Calculations on Ru2TaNbC3 [P-1] with HSEsol (remark: doubtful: it includes the strain energy of another functional's geometry) yield a mixing enthalpy with respect to C2/m Ru2Ta2C3 and C2/m Ru2Nb2C3 of -0.820 meV/atom.